DFT results

1. (001)-oriented orthorhombic Mn2CoO3 surface (Immm), film thickness 17.8 Å: rigid-ion Morse (force field) surface energy 1.7 J/m2
2. Ga2AlN3 (P3m1), (11-20) surface, 6.3 Å film: PBEsol surface energy 2.1 J/m2
3. cubic zirconium (Zr) (Fm-3m), (001) surface plane, film thickness 4.5 Å: r2SCAN surface energy 1.3 J/m2; vs experiment: Zr (α (hcp), P63/mmc): mean surface energy 1.9 J/m²
4. (010)-oriented FeB-type titanium monosilicide surface, film thickness 5.4 Å: PET-OMat-S (machine-learned potential) surface energy 1.9 J/m2
5. trigonal tellurium (Te) (P3121), (0001) surface plane, film thickness 11.9 Å: r2SCAN surface energy 0.5 J/m2
6. (11-20)-oriented trigonal B2NP surface (P3m1), film thickness 5.8 Å: PBE (remark: doubtful: it includes the strain energy of another functional's geometry) surface energy -0.5 J/m2
7. (11-20)-oriented rhombohedral Zr2CN surface (R-3m), film thickness 9.8 Å: r2SCAN (remark: doubtful: it includes the strain energy of another functional's geometry) surface energy 3.2 J/m2
8. (11-20)-oriented trigonal Cd2SSe surface (P3m1), film thickness 8.6 Å: revPBE+D3(BJ) (remark: doubtful: it includes the strain energy of another functional's geometry) surface energy 0.5 J/m2
9. (11-20)-oriented trigonal InGa2Sb3 surface (P3m1), film thickness 6.6 Å: PBEsol surface energy 0.5 J/m2
10. (11-20)-oriented trigonal CaCd2As2 surface (P-3m1), film thickness 8.9 Å: CHGNet 0.3.0 (machine-learned potential) surface energy 0.3 J/m2
11. (100)-oriented orthorhombic TaMo surface (Cmmm), film thickness 8.1 Å: PBE surface energy 3.2 J/m2
12. rutile VO2 (P42/mnm), (001) surface, 4.3 Å film: SevenNet-0 (machine-learned potential) surface energy 1.4 J/m2
13. (110)-oriented cubic MnNiAs surface (F-43m), film thickness 10.0 Å: SevenNet-0 (machine-learned potential) surface energy 1.1 J/m2
14. (100)-oriented orthorhombic Pt2GeSi surface (Pmn21), film thickness 9.1 Å: PBEsol surface energy 1.5 J/m2
15. (100)-oriented tetragonal BaAl4 surface (I4/mmm), film thickness 4.6 Å: PBEsol (remark: doubtful: it includes the strain energy of another functional's geometry) surface energy 1.0 J/m2
16. (11-20)-oriented rhombohedral LiMoC2 surface (R-3m), film thickness 4.6 Å: PET-OMAD-S (machine-learned potential) surface energy 1.8 J/m2
17. (0001)-oriented 4H hexagonal elemental silver surface, film thickness 7.0 Å: PBE surface energy 0.8 J/m2; vs experiment: Ag (Fm-3m): mean surface energy 1.14 J/m² (crystal-vapor)
18. (100)-oriented orthorhombic Au3In surface (Pmmn), film thickness 7.1 Å: LDA (remark: doubtful: it includes the strain energy of another functional's geometry) surface energy 1.0 J/m2
19. (110)-oriented tetragonal Nb5CN4 surface (I4/m), film thickness 14.8 Å: SevenNet-0 (machine-learned potential) surface energy 1.1 J/m2
20. (110)-oriented half-Heusler titanium cobalt antimonide surface (F-43m), film thickness 12.5 Å: PBE surface energy 1.7 J/m2
21. (10-10)-oriented hexagonal rhenium diboride surface, film thickness 5.0 Å: PBEsol surface energy 3.4 J/m2
22. (100)-oriented orthorhombic TaV surface (Cmmm), film thickness 4.8 Å: PBE surface energy 2.4 J/m2
23. nickel (Ni), (111) surface plane, film thickness 8.0 Å: PBE (remark: doubtful: it includes the strain energy of another functional's geometry) surface energy 1.9 J/m2; vs experiment: Ni (Fm-3m): mean surface energy 2.28 J/m²
24. (0001)-oriented hexagonal WRu3 surface (P63/mmc), film thickness 8.6 Å: PBEsol surface energy 2.8 J/m2
25. (001)-oriented B33 ZrNi surface, film thickness 6.0 Å: PBEsol surface energy 2.2 J/m2
26. (100)-oriented β-tin-type indium(III) antimonide surface, film thickness 14.9 Å: PBE surface energy 0.3 J/m2
27. (010)-oriented monoclinic InGa3P2As2 surface (Cm), film thickness 10.0 Å: SevenNet-l3i5 (machine-learned potential) surface energy 0.6 J/m2
28. (11-20)-oriented trigonal AgCuAl3 surface (P3m1), film thickness 6.4 Å: PBE surface energy 0.8 J/m2
29. NbS (P-6m2), (11-20) surface, 8.2 Å film: PBEsol surface energy 1.6 J/m2
30. (111)-oriented L12 Cu3Au surface (Pm-3m), film thickness 6.6 Å: EAM (force field) surface energy 1.3 J/m2
31. LaRu2Si2 (I4/mmm), (100) surface, 8.4 Å film: PBE (remark: doubtful: it includes the strain energy of another functional's geometry) surface energy 2.0 J/m2
32. dhcp Al (P63/mmc), (0001) surface, 4.6 Å film: EAM (force field) surface energy 0.9 J/m2; vs experiment: Al (fcc, Fm-3m): mean surface energy 1.085 J/m² (polycrystal)